Computed values

Calculations on O3 Si1 Zn1 (space group Imm2) (relaxed from the Cm phase) with DFT (r2SCAN) yield a calculated band gap of 3.26 eV.

With DFT (r2SCAN), we obtain for Fe1 La1 Si1 (space group P4/nmm) (uniaxially strained by -4.5% along [001]) a calculated band gap of 0.00 eV.

With DFT (PBE), we obtain for CuAlC2O6 (space group R-3) a volume of 9.5 Å³/atom.

Calculations on a two-dimensional structure of ordered Hf0.5Zr0.5SnS4 with DFT-LDA yield a calculated band gap of 0.17 eV.